At the r²SCAN+SOC level, a sheet of NbWS2Se2 (-0.75% biaxial strain in its plane) shows a density of states within about 0.2 eV of the Fermi level of 0.528 states/eV per atom.
According to PBEsol, Li3In (space group I4/mmm) has a density of states within about 0.2 eV of the Fermi level of 0.378 states/eV per atom and a mean Fermi velocity of 7.350 10⁵ m/s.